Simulation summary

Formula & System & Functional & Remark & Result \\
\hline
OH- and NH-terminated β-Si$_{3}$N$_{4}$(0001) (6.0 OH/nm², 6.0 NH/nm²) & H2 adsorbed on a full inhibitor layer of (dimethylamino)trimethylsilane (bound by SiMe3(NMe2) + H* → SiC3H9* + C2H7N; 2.0 per nm²), 1.50 nm² cell & r²SCAN+rVV10 & this method missed its lab check on layers' densities and losses; the slab has a lower form & molecular ΔE$_{ads}$ (negative for binding) -0.02 eV \\
bare Ru(0001) slab & reaction Ru(dmbd)(CO)3 → C9H9O3Ru* + H* (by C-H scission; Ru(dmbd)(CO)3 = tricarbonyl(2,3-dimethylbutadiene)ruthenium) at a full inhibitor layer of acetylacetone (enol) (bound by Hacac → C5H7O2* + ½ H2; 2.5 per nm²), less one molecule per cell,, 1.57 nm² cell, gas at 10 Pa & transition-state theory on rev-vdW-DF2//r²SCAN+rVV10 & not checked against measurements; the inhibitors move aside, over an unknown barrier; with estimated vibrations & log10 of the forward rate constant from the adsorbed state (s⁻¹) at 250 °C 9.8 \\
H-terminated Si(100)-(2×1) (one H per dimer atom) & band of the antisymmetric C-H stretch of CH3 bonded to C (2 modes per cell) at the reacting site after the step Si-H* + Si(nPr)(OMe)3 → Si-Si(nPr)(OMe)2* + MeOH, 1.2 nm² cell & DFT (PBEsol) & the product may have lower forms & average bond length for the stretching mode 1.104 Å \\
the gas-phase dissociative electron attachment e⁻ + CF3OCF=CF2 → CF3O⁻ + C2F3 & parent molecule: perfluoro(methyl vinyl ether) & ωB97M-V//ωB97X-D3(BJ) & not checked against measurements & minimum energy thermochemically required for the reaction at 0 K 0.37 eV \\